Computed values

| Formula | Space group | System | Theory | Remark | Result | measured |
|---|---|---|---|---|---|---|
| RbBiS2 | No. 166 | - | DFT-r2SCAN | - | static permittivity 50.1 | - |
| VO(AsO4) (vanadyl arsenate) | No. 9 | - | r2SCAN+U | - | net moment 0.00 μB per atom | - |
| IrSi3As3 | Cmc21 | - | DFT-r2SCAN | - | shear modulus 77 GPa; Young's modulus 189 GPa | - |
| InGePS | No. 186 | - | TASK | - | theoretical excess of the least direct gap over the band gap in TASK 0.22 eV | - |
| BeCdSi2P4 | No. 82 | temperature: 300 | DFT-r2SCAN | - | lattice thermal conductivity along c at 300 K by the Boltzmann equation in r2SCAN 19.66 W/(m K) | - |
| ordered Mg0.2Zn0.8O | No. 156 | - | DFT-r2SCAN | - | energy of formation -1.89 eV per atom | - |
| Sr14Ge11N6 | No. 59 | (001) surface plane, alternative termination | r2SCAN+rVV10 | - | work function 3.05 eV | - |
| TiCu3Au | No. 8 | - | DFT (LDA) | - | volume 12.9 Å³ per atom | - |
| ZnHfN2 | P3m1 | - | DFT-r2SCAN | - | energy of formation -1.17 eV per atom | - |
| O3-NaScO2 | - | - | DFT-r2SCAN | - | energy of formation -3.13 eV per atom | - |
| In4S3 | No. 12 | - | DFT-r2SCAN | - | energy of formation -0.56 eV per atom | - |
| BeAl2O4 (beryllium aluminium oxide) | No. 227 | (100) surface plane | DFT-r2SCAN | may be polar | surface energy 2.70 J/m² | - |
| LiFe2Ga2RhO8 | No. 96 | (110) surface plane | r2SCAN+U | - | ionization potential 5.82 eV | - |
| ordered Sr0.5Ca0.5Ta1.5Nb0.5Si4O14 | No. 1 | - | DFT-r2SCAN | - | bulk modulus 83 GPa | - |
| GaAl3Se6 | P3 | - | DFT-r2SCAN | - | volume 32.8 Å³ per atom | - |
| Pb5BiTe6 | No. 164 | - | vdW-DF-cx | - | net moment 0.00 μB per atom | - |
| Ca2Au5Zn5 | No. 47 | - | the Boltzmann equation for a metal (on r2SCAN's electron-phonon coupling, with PBEsol's spin-orbit correction) | - | mean free path of electrons at 300 K in r2SCAN, with any correction for spin-orbit coupling 6.2 nm; phonon-limited resistivity at 300 K in r2SCAN, with any correction for spin-orbit coupling 22.03 μΩ cm; resistivity at 300 K of a square wire 8 nm wide in r2SCAN, with any correction for spin-orbit coupling 22.0 μΩ cm; Drude lifetime of the electrons at 300 K in r2SCAN, with any correction for spin-orbit coupling 6.3 fs; ratio of the highest to the lowest resistivity by direction 2.19; phonon-limited resistivity at 300 K along the best direction 14.49 μΩ cm | - |
| K2NiF4-type Sr2MnO4 | - | - | r2SCAN+U | - | net moment 0.00 μB per atom | - |
| HfTaCP | No. 160 | - | HSE06, intrinsic part, bands filled at 300 K | - | spin Hall conductivity in HSE06 -431 ħ/e S/cm; spin Hall conductivity in HSE06 with the spin along its own flow 126 ħ/e S/cm | - |
| delafossite copper scandium oxide | No. 166 | - | DFT-r2SCAN | - | electronic permittivity by r2SCAN 5.50 | - |
| Ti9N8 | No. 162 | spin-orbit: if heavy | linear response in r2SCAN | - | electron-phonon coupling λ 0.53 | - |
| ordered In0.5GaAl0.5BiSb | No. 25 | (010) surface plane | DFT-r2SCAN | - | surface energy 0.45 J/m² | - |
| Bi3NbO7 | No. 2 | - | r2SCANh | - | energy of formation -1.82 eV per atom | - |
| beta-iron tetraphosphide | No. 15 | - | DFT-HSE06 | - | theoretical least direct gap 1.85 eV | FeP4 (monoclinic, P21/c): band gap 0.32 eV (300 K, thermal gap, twice the resistivity activation energy, resistivity vs temperature) |